{"compound": "AgNb2Se4", "space_group": "P3m1, #156", "method": "r²SCAN+D4", "total magnetic moment per atom [μB/atom]": 0.0}
{"compound": "LiMgPt2", "space_group": "P-6m2, #187", "method": "r²SCAN", "total magnetic moment per atom [μB/atom]": 0.0}
{"compound": "AlRhO3", "space_group": "P63/mmc", "method": "r²SCAN", "total magnetic moment per atom [μB/atom]": 0.0}
{"compound": "Th4NbMoC4", "space_group": "Cm, #8", "method": "r²SCAN", "total magnetic moment per atom [μB/atom]": 0.0}
{"compound": "potassium magnesium carbonate", "space_group": "R-3m, #166", "method": "HSE", "total magnetic moment per atom [μB/atom]": 0.0}
{"compound": "lutetium tritelluride", "space_group": "Cmcm, #63", "method": "LDA", "total magnetic moment per atom [μB/atom]": 0.0}
{"compound": "bismuth triiodide", "space_group": "R-3c, #167", "method": "r²SCAN+rVV10", "total magnetic moment per atom [μB/atom]": 0.0}
{"compound": "Li3Lu2Te4", "space_group": "R-3m, #166", "method": "r²SCAN", "total magnetic moment per atom [μB/atom]": 0.0}
{"compound": "SrTaN2", "space_group": "R-3m", "method": "r²SCAN", "total magnetic moment per atom [μB/atom]": 0.0}
{"compound": "RbSnF3", "space_group": "Pnma", "method": "r²SCAN+rVV10", "total magnetic moment per atom [μB/atom]": 0.0}
{"compound": "monoclinic sodium carbonate", "method": "r²SCAN", "total magnetic moment per atom [μB/atom]": 0.0}
{"compound": "LaGeBi", "space_group": "Cmcm, #63", "method": "r²SCAN+rVV10", "total magnetic moment per atom [μB/atom]": 0.0}
{"compound": "Ac5CoSe4", "space_group": "R-3m, #166", "method": "GGA-PBEsol", "total magnetic moment per atom [μB/atom]": 0.0}
{"compound": "BaBe2SiP", "space_group": "I4mm, #107", "method": "GGA-PBEsol", "total magnetic moment per atom [μB/atom]": 0.0}
{"compound": "Li8Ba", "space_group": "P-3m1, #164", "method": "r²SCAN", "total magnetic moment per atom [μB/atom]": 0.1}
{"compound": "BaIn2Pb2", "space_group": "I4/mmm, #139", "method": "r²SCAN", "total magnetic moment per atom [μB/atom]": 0.0}
{"compound": "Li2Hg3PbBi4", "space_group": "P4/mmm, #123", "method": "GGA-PBEsol", "total magnetic moment per atom [μB/atom]": 0.0}
{"compound": "LiHCl2", "space_group": "Pmn21, #31", "method": "HSE", "total magnetic moment per atom [μB/atom]": 0.0}
{"compound": "LiMgNiSb", "space_group": "F-43m, #216", "method": "r²SCAN", "total magnetic moment per atom [μB/atom]": 0.0}
{"compound": "TbZnSbTe", "space_group": "P3m1, #156", "method": "r²SCAN", "remark": "4f moments left out", "total magnetic moment per atom [μB/atom]": 0.0}
{"compound": "SrIr2Al", "space_group": "R-3m, #166", "method": "r²SCAN", "total magnetic moment per atom [μB/atom]": 0.0}
{"compound": "ordered Ga0.5Al0.5F3", "space_group": "Imma, #74", "method": "r²SCAN", "total magnetic moment per atom [μB/atom]": 0.0}
{"compound": "CaTiN2", "space_group": "P4/nmm, #129", "method": "HSE", "total magnetic moment per atom [μB/atom]": 0.0}
{"compound": "CaPb2F6", "space_group": "Immm, #71", "method": "r²SCAN", "total magnetic moment per atom [μB/atom]": 0.0}